Task: estimate the DFT (PBEsol) result for a neutral vacant lanthanum site (Va_{La}) (18-fold site) in Ag₅La₃Zn₆ (C2/m, #12) (vs. pure elements, 28 atoms/cell).
Answer: formation energy E_f 2.77 eV

Q: What does r2SCAN+D3(BJ) give for neutral nitrogen at an interstitial site (Nᵢ) in 1T-PtSe₂ (27-atom host supercell, Se-rich regime)?
A: The formation energy E_f is 3.12 eV.